DFT results

Compound	Symmetry	Method	Remark	Density of states N(E) averaged over approximately EF ± 0.4 eV [states/eV per atom]
Pd2Au	Immm	rev-vdW-DF2	doubtful	1.059